DFT results

When orthorhombic YMnO3 (Pnma) (at 600 K) is calculated with r2SCAN+U, the lattice thermal conductivity κ$_L$ in the a direction is 2.7 W/(m·K), the lattice thermal conductivity along the b axis is 3.7 W/(m·K) and the c-axis phonon thermal conductivity k$_{ph}$ is 3.2 W/(m·K).